First-principles data

DFT-LDA run on Mg3ZnN (Pm-3m) finished: formation energy = -0.44 eV/atom
r²SCAN+SOC run on Au17In9Pd (I4mm, No. 107) finished: density of states within about 0.4 eV of the Fermi level = 0.320 states/eV per atom
HSE run on B6HfNbSc (P-6m2, No. 187) finished: formation energy = -1.03 eV/atom
BEEF-vdW run on HfMgMnSe4 (Imma, No. 74) finished: largest spin moment on one atom = 4.226 μB
GGA-PBEsol run on Co4Ni (I4/m, No. 87) finished: density of states within about 0.4 eV of the Fermi level = 1.113 states/eV per atom, spin polarisation near the Fermi level = -59.18 %, shear modulus (Hill average) = 116.6 GPa, Young's modulus (Hill average) = 301.0 GPa, elastic constant C11 = 367.6 GPa, elastic constant C12 = 160.5 GPa
r²SCAN+D3(BJ) run on V2Pt2SSe7 (Pm), neutral Se vacancy (site 6 of 7), 24-atom cell finished: mean outward shift of the defect site's first shell of neighbours = 0.004 Å, largest shift of a host atom = 0.248 Å
HSEsol run on HfGa2-type Al2Ti finished: density of states within about 0.4 eV of the Fermi level = 0.326 states/eV per atom
BEEF-vdW run on Ba5F2N4Ta (Cm, No. 8) finished: density of states within about 0.4 eV of the Fermi level = 0.208 states/eV per atom
r²SCAN+rVV10+SOC run on scandium sesquitelluride (Fddd, No. 70) (remark: doubtful: it includes the strain energy of another functional's geometry) finished: formation energy = -1.45 eV/atom
r²SCAN+rVV10 run on AlNb2Ta (P4/mmm, No. 123), Mn_Ta, sublattice concentration 1/8 finished: density of states within about 0.4 eV of the Fermi level = 0.684 states/eV per atom
r²SCAN run on AlBa2Zn7 (P-4m2, No. 115) finished: density of states within about 0.4 eV of the Fermi level = 0.566 states/eV per atom
r²SCAN run on MnZn4Zr (F-43m, No. 216), neutral Mn_Zn, 24-atom cell, μ_i = μ_i(pure element) finished: formation energy = -0.22 eV